Simulation summary

1. In2ZnTeSe3 in Cm, #8: r2SCAN meta-GGA conduction-band effective mass 0.14 m0
2. TiMoCoAl5 in P4/mmm, neutral Co-on-Al antisite (next to 8 Al and 4 Mo), 32-atom cell: DFT (PBE) N(E) within ~0.4 eV of EF 0.845 states/eV per atom, spin polarisation of the electronic states near the Fermi level -3.07 %, net magnetic moment of the simulation cell (spin only) 3.228 μB, highest spin moment of any atom 1.598 μB
3. CuPt-ordered Ga0.5Al0.5As(11-20) surface, film thickness 4.0 Å: DFT (PBEsol) theoretical bandgap 1.67 eV
4. MoTe4Br, neutral Mo-site vacancy (V(Mo)) in a sheet, supercell of 36 atoms: DFT-LDA ionization potential 5.20 eV
5. PtGe2 in Pnnm, #58, neutral Pt-site vacancy (V(Pt)), supercell of 24 atoms: DFT (PBEsol) mean radial displacement of the defect's first coordination shell (positive outward) -0.140 Å, maximum host-atom displacement 0.202 Å
6. ZrHf3C2N2 in I4/mmm, #139, O substitutional on N (O(N)), 1-in-8 replacement: MACE-MPA-0 (machine-learned potential) substitution energy E_sub -1.64 eV
7. MoTaC2 in P-6m2, #187: MACE-MPA-0 (machine-learned potential) enthalpy of formation -0.20 eV atom⁻¹
8. KLaHf2O6 in Imm2, (100) surface, 8.8 Å film: DFT (PBE) mean nearest-neighbour (NN) spacing 2.119 Å, extent of the slab's atomic coordinates along the surface normal 8.043 Å, minimum atomic pair distance r_min 1.939 Å
9. AlGaSc2N4 in I-4, #82: PET-OMat-S (machine-learned potential) enthalpy of formation -1.26 eV atom⁻¹
10. r-BN, free-standing 2D crystal, 1-layer: DFT-LDA electron affinity 1.72 eV [experiment: BN (cubic, F-43m): electron affinity = -0.3 eV]
11. HfZr5N6 in C2/m, (010) surface, 14.5 Å film: r2SCAN meta-GGA N(E) within ~0.2 eV of EF 0.356 states/eV per atom
12. Al2NiPt(100) surface in I4/mmm, #139, film thickness 4.1 Å: r2SCAN meta-GGA mean nearest-neighbour (NN) spacing 2.483 Å, extent of the slab's atomic coordinates along the surface normal 2.147 Å, minimum atomic pair distance r_min 2.436 Å